DFT results

| Formula | Space group | Method | Remark | Result |
|---|---|---|---|---|
| LiMn2P2 | P-4m2 | r2SCAN | - | max. atomic moment 3.92 μB; spontaneous magnetization 0.00 T; magnitude of the spin polarization at the Fermi level 0.0 %; energy advantage of parallel spin alignment over the best alternative arrangement -30 meV per magnetic atom |
| Na3Cu2Fe2O8 | Pm | r2SCAN+U | the magnetic order is undecided | max. atomic moment 3.92 μB; spontaneous magnetization 0.21 T; magnitude of the spin polarization at the Fermi level 100 %; energy advantage of parallel spin alignment over the best alternative arrangement -4 meV per magnetic atom |
| MoIBr3 | P-1 | r2SCAN+rVV10 | - | max. atomic moment 1.88 μB; spontaneous magnetization 0.00 T; energy advantage of parallel spin alignment over the best alternative arrangement -118 meV per magnetic atom |
| Cs2Mn3FeSb4 | Cmme | r2SCAN | - | max. atomic moment 4.10 μB; spontaneous magnetization 0.00 T; magnitude of the spin polarization at the Fermi level 0.0 %; energy advantage of parallel spin alignment over the best alternative arrangement -153 meV per magnetic atom |
| MgMnP2S6 | C2 | r2SCAN+rVV10 | - | max. atomic moment 4.36 μB; spontaneous magnetization 0.00 T; energy advantage of parallel spin alignment over the best alternative arrangement -5 meV per magnetic atom |
| Na3Mn3BiP2 | Pmmn | r2SCAN+rVV10 | - | max. atomic moment 3.86 μB; spontaneous magnetization 0.00 T; energy advantage of parallel spin alignment over the best alternative arrangement -444.9 meV per magnetic atom |
| CePt2Si | Cmcm | r2SCAN | - | max. atomic moment 0.91 μB; spontaneous magnetization 0.00 T; magnitude of the spin polarization at the Fermi level 0.0 %; energy advantage of parallel spin alignment over the best alternative arrangement -6 meV per magnetic atom |
| OsVF8 | P-1 | r2SCAN+U | the magnetic order is undecided | max. atomic moment 0.92 μB; spontaneous magnetization 0.00 T; energy advantage of parallel spin alignment over the best alternative arrangement -7 meV per magnetic atom |